With ωB97M-V//ωB97X-D3(BJ), we obtain for the removal of SiH3 from gaseous SnH(SiH3) to leave SnH (remark: not checked against measurements) a BDE at 0 K of 2.19 eV.
With CCSD(T)//ωB97X-D3(BJ), we obtain for SO2Cl2 → SO2Cl + Cl (gas phase) (remark: not checked against measurements) a BDE at 0 K of 2.54 eV.
Calculations on the removal of OH from gaseous La(OH)2 to leave La(OH) with CCSD(T)//ωB97X-D3(BJ) (remark: not checked against measurements) yield a BDE at 0 K of 5.08 eV.
With B2GP-PLYP-D3(BJ)//ωB97X-D3(BJ), we obtain for the gas-phase dissociation OPh → Ph + O (parent molecule: phenoxyl radical) (remark: not checked against measurements; spin-contaminated) a BDE at 0 K of 5.21 eV.
Calculations on the gas-phase dissociation GaH3(py) → GaH3 + pyridine (py: pyridine) with B2GP-PLYP-D3(BJ)//ωB97X-D3(BJ) (remark: not checked against measurements) yield a BDE at 0 K of 1.00 eV.
Calculations on the removal of NH2 from gaseous SnF2(NH2)2 to leave SnF2(NH2) with PBE0-D3(BJ)//ωB97X-D3(BJ) (remark: not checked against measurements) yield a BDE at 0 K of 2.93 eV.
Calculations on GeCl3I → GeCl2I + Cl (gas phase) with CCSD(T)//ωB97X-D3(BJ) (remark: not checked against measurements) yield a BDE at 0 K of 3.71 eV.
With r2SCAN-D4//ωB97X-D3(BJ), we obtain for MgF(OH) → Mg(OH) + F (gas phase) (remark: not checked against measurements) a BDE at 0 K of 5.91 eV.
Calculations on SnH3(NiPr2) → SnH2(NiPr2) + H (gas phase) with ωB97M-V//ωB97X-D3(BJ) (remark: not checked against measurements) yield a BDE at 0 K of 3.01 eV.
With CCSD(T)//ωB97X-D3(BJ), we obtain for the gas-phase dissociation TMDSO → (CH3)2SiHOSiH(CH2)CH3 + H (parent molecule: 1,1,3,3-tetramethyldisiloxane) (remark: not checked against measurements) a BDE at 0 K of 4.31 eV.
With CCSD(T)//ωB97X-D3(BJ), we obtain for the reaction CF3CH=CHF(g) → CF3CCHF(g) + H(g) (parent molecule: (E)-1,3,3,3-tetrafluoropropene) (remark: not checked against measurements) a BDE at 0 K of 5.00 eV.
With ωB97M-V//ωB97X-D3(BJ), we obtain for the gas-phase dissociation MnMe(CO)2 → MnMe(CO) + CO (remark: not checked against measurements; a structure keeps a stray imaginary mode) a BDE at 0 K of 0.54 eV.
Calculations on SiH3O → Si(O)H2 + H (gas phase) (parent molecule: siloxy radical) with ωB97M-V//ωB97X-D3(BJ) (remark: not checked against measurements) yield a BDE at 0 K of 1.28 eV.
With B2GP-PLYP-D3(BJ)//ωB97X-D3(BJ), we obtain for the gas-phase dissociation Zn(dmae) → Zn + dmae (dmae: 2-dimethylaminoethoxo) (remark: not checked against measurements) a BDE at 0 K of 1.82 eV.
Calculations on the gas-phase dissociation GaMe(SH) → GaMe + SH with ωB97M-V//ωB97X-D3(BJ) (remark: not checked against measurements) yield a BDE at 0 K of 1.98 eV.
With PBE0-D3(BJ)//ωB97X-D3(BJ), we obtain for the gas-phase dissociation Ta(NtBu)(OH)2 → Ta(NtBu)(OH) + OH (remark: not checked against measurements) a BDE at 0 K of 5.44 eV.